Calculations on SiH(SiH3)2(g) dissociating to SiH3SiH(g) and SiH3(g) with PBE0-D3(BJ)//ωB97X-D3(BJ) (remark: not checked against measurements) yield a bond dissociation energy at 0 K of 2.74 eV.